DFT results

crystal  space group  method  result
Ba3RhZn2  Pnma  DFT (r2SCAN)  Ba 5p electron count per atom (filled states) 6.0; EF-referenced center of mass of the occupied Ba 5p partial DOS -14.31 eV; Rh 4d electron count per atom (filled states) 9.0; EF-referenced center of mass of the occupied Rh 4d partial DOS -1.98 eV; Zn 3d electron count per atom (filled states) 10; EF-referenced center of mass of the occupied Zn 3d partial DOS -7.36 eV
tetragonal BiIn2Se4  #87  r2SCAN+rVV10  Bi 6s electron count per atom (filled states) 2.0; band center ε_6s − E_VBM of occupied Bi states -9.99 eV; Bi 6p electron count per atom (filled states) 2.5; band center ε_6p − E_VBM of occupied Bi states -2.20 eV; In 5s electron count per atom (filled states) 1.0; band center ε_5s − E_VBM of occupied In states -5.96 eV
orthorhombic YFe6In6  #71  DFT (r2SCAN)  In 5p electron count per atom (filled states) 2.4; EF-referenced center of mass of the occupied In 5p partial DOS -3.17 eV
monoclinic Zr2Zn2Ga  #12  DFT (r2SCAN)  Zr 4d electron count per atom (filled states) 3.3; EF-referenced center of mass of the occupied Zr 4d partial DOS -1.52 eV; Zn 3d electron count per atom (filled states) 9.9; EF-referenced center of mass of the occupied Zn 3d partial DOS -7.31 eV; Ga 4s electron count per atom (filled states) 1.3; EF-referenced center of mass of the occupied Ga 4s partial DOS -6.87 eV
perovskite CaRhO3  -  DFT (r2SCAN)  Rh 4d electron count per atom (filled states) 7.0; EF-referenced center of mass of the occupied Rh 4d partial DOS -3.46 eV; O 2p electron count per atom (filled states) 5.0; EF-referenced center of mass of the occupied O 2p partial DOS -3.50 eV
Zr8C3As2N3  P-3m1  DFT (r2SCAN)  Zr 4d electron count per atom (filled states) 2.7; EF-referenced center of mass of the occupied Zr 4d partial DOS -3.39 eV; C 2p electron count per atom (filled states) 3.3; EF-referenced center of mass of the occupied C 2p partial DOS -2.98 eV; As 4s electron count per atom (filled states) 1.5; EF-referenced center of mass of the occupied As 4s partial DOS -11.26 eV
rhombohedral BaCdSbI  #166  r2SCAN+rVV10  Ba 5p electron count per atom (filled states) 6.0; band center ε_5p − E_VBM of occupied Ba states -13.51 eV; Cd 4d electron count per atom (filled states) 10; band center ε_4d − E_VBM of occupied Cd states -8.66 eV; Sb 5s electron count per atom (filled states) 1.8; band center ε_5s − E_VBM of occupied Sb states -8.78 eV
tetragonal Ti2TaIn  #123  DFT (r2SCAN)  Ti 3d electron count per atom (filled states) 2.9; EF-referenced center of mass of the occupied Ti 3d partial DOS -1.25 eV; Ta 5d electron count per atom (filled states) 4.1; EF-referenced center of mass of the occupied Ta 5d partial DOS -1.42 eV; In 5s electron count per atom (filled states) 1.2; EF-referenced center of mass of the occupied In 5s partial DOS -6.04 eV
orthorhombic Rb2AuVS4  #70  r2SCAN+rVV10  Rb 4p electron count per atom (filled states) 6.0; band center ε_4p − E_VBM of occupied Rb states -11.05 eV; Au 5d electron count per atom (filled states) 9.4; band center ε_5d − E_VBM of occupied Au states -4.21 eV; V 3d electron count per atom (filled states) 3.8; band center ε_3d − E_VBM of occupied V states -2.98 eV
orthorhombic TiP2  #62  DFT (r2SCAN)  Ti 3d electron count per atom (filled states) 3.0; EF-referenced center of mass of the occupied Ti 3d partial DOS -3.04 eV; P 3p electron count per atom (filled states) 3.5; EF-referenced center of mass of the occupied P 3p partial DOS -4.68 eV
Ti10PdSb5  I422  DFT (r2SCAN)  Sb 5p electron count per atom (filled states) 3.8; EF-referenced center of mass of the occupied Sb 5p partial DOS -3.90 eV
cubic spinel Zn2GeO4  Fd-3m  DFT (r2SCAN)  O 2p electron count per atom (filled states) 5.2; band center ε_2p − E_VBM of occupied O states -2.98 eV